{"formula": "gaseous Y(SH)", "case": "name: (sulfanyl)yttrium", "xc": "binary-encounter-Bethe (BEB) theory on Hartree-Fock orbitals with an ωB97M-V threshold", "remark": "not checked against measurements; Hartree-Fock's electronic state may differ from DFT's", "maximum of the total ionization cross section σ_ion(E) for electron collisions [Å²]": 10.7, "electron energy at which the ionization cross section peaks [eV]": 48}
{"formula": "gaseous GaFBr", "case": "name: bromofluorogallium", "xc": "binary-encounter-Bethe (BEB) theory on Hartree-Fock orbitals with an ωB97M-V threshold", "remark": "not checked against measurements", "maximum of the total ionization cross section σ_ion(E) for electron collisions [Å²]": 7.43, "electron energy at which the ionization cross section peaks [eV]": 76}